First-principles data

Calculations on gallium substituting for tin complexed with tantalum substituting for tin in rutile SnO2 (charge +1, spin 1/2, about Cs symmetry, nucleus: Ta with 6 O at 1.90 to 2.06 Å, part of the defect, 4.83 Å from the atom with the most spin) with DD-PBE0 on HSE06 geometries (remark: transition-metal guests' couplings missed their lab check; the isotropic part lacks core polarization) yield a dipolar hyperfine coupling constant of ¹⁸¹Ta (T in A∥ = a_iso + 2T) of 0.08 MHz.
Calculations on lanthanum substituting for hafnium complexed with tantalum substituting for hafnium in ordered Hf0.5Zr0.5O2 (Pc, monoclinic) (polar orthorhombic phase, Hf and Zr in alternate (001) planes, charge -1, spin 1/2, about C1 symmetry, nucleus: Ta with 7 O at 1.97 to 2.32 Å, part of the defect and with the most spin) with DD-PBE0 on HSE06 geometries (remark: transition-metal guests' couplings missed their lab check; the orbital term is left out, and may be large; the isotropic part lacks core polarization) yield a dipolar hyperfine coupling constant of ¹⁸¹Ta (T in A∥ = a_iso + 2T) of -73.4 MHz.